{"compound": "amorphous Ga2O3", "system": "Ga atom (bonded to 4 O at 1.83 to 1.85 Å), defect-free, quenched sample 4", "method": "r2SCAN with semicore states", "remark": "such values missed their lab check; a learned potential made the glass", "nuclear quadrupole coupling constant C_Q of ⁷¹Ga [MHz]": 9.3}
{"compound": "gas-phase DEA reaction SiH(SiH3)2 + e⁻ → Si(SiH3)2 + H⁻", "method": "PBE0-D3(BJ)//ωB97X-D3(BJ)", "remark": "not checked against measurements", "minimum energy thermochemically required for the reaction at 0 K [eV]": 2.55}
{"compound": "TiO2 in the anatase structure", "system": "(001) film strained 50% of the way to the lattice of CaRuO3, space group I41/amd", "method": "HSE06 on r2SCAN+rVV10 geometries", "remark": "not checked against measurements", "calculated bandgap energy [eV]": 3.64}
{"compound": "the reaction Ta(HBr)(NH2)Br3* → Ta(NH2)Br3* + HBr* on N-terminated ε-TaN(10-11)", "method": "rev-vdW-DF2", "remark": "this method missed its lab check; no saddle was found on the path", "energy barrier of the proposed pathway from the adsorbed reactant [eV]": 0.06}
{"compound": "Si_2O≡Si• center near the interface in model 2 of HfO2/SiO2 on Si(001)", "system": "0.5 Å into the Si from interface 1, the upper (001) face of Si against SiO2, total charge +1, reaction: Si-H + H in a bond of the channel → bare Si + H2", "method": "HISS + transition-state theory with a kT/h prefactor", "remark": "one path at one site in one model; the same calculation in HSE06 missed its lab check", "base-10 logarithm of the zero-point-corrected forward rate in s⁻¹ at 125 °C": -3.0, "base-10 logarithm of the zero-point-corrected forward rate in s⁻¹ at 400 °C": 3.7, "base-10 logarithm of the reverse rate constant (s⁻¹) including zero-point energy at 125 °C": 2.2, "base-10 logarithm of the reverse rate constant (s⁻¹) including zero-point energy at 400 °C": 6.8}
{"compound": "ligand exchange reaction [Co(NH3)5(H2O)]²⁺ + NH3 → [Co(NH3)6]²⁺ + H2O in water", "method": "ωB97M-V/SMD//B3LYP-D4 with 12 explicit outer waters", "remark": "this method missed its lab check; the method's mean absolute error on like measurements is 1.8 log units; a structure keeps a stray imaginary mode", "binding constant expressed as log10 K at 25 °C": 0.8, "standard Gibbs free energy of reaction at 25 °C [kJ mol⁻¹]": -4.4}
{"compound": "clean 2×1-reconstructed Si(001) surface", "system": "band of the rock of SiH2 bonded to two Ge (one mode per cell) at the reacting site after the step SiH2(g) → SiH2* (at neighbouring atoms of two dimers in one row (bare Ge and bare Ge)), 2.4 nm² cell", "method": "DFT-PBEsol", "remark": "not checked against measurements; the product may have lower forms; rough, from few k-points", "IR band intensity per simulation cell (sum over both field directions parallel to the surface) [km/mol]": 1.5}
{"compound": "reaction Co(iPr-dad)* → Co* + iPr-dad* on Co/Si-terminated CoSi(100)", "system": "iPr-dad: 1,4-diisopropyl-1,4-diazabutadiene", "method": "harmonic transition-state theory on rev-vdW-DF2", "remark": "this method missed its lab check on barriers; the barrier may be too low, as DFT didn't follow the whole path; a much lower path may exist", "log10 of the rate constant of the forward reaction in s⁻¹ at 200 °C": -5.5, "log10 of the rate constant of the forward reaction in s⁻¹ at 300 °C": -2.2, "log10 of the rate constant of the forward reaction in s⁻¹ at 400 °C": 0.1, "log10 of the reverse rate coefficient in s⁻¹ per surface site at 300 °C, for unit coverages of the reacting species": 3.8}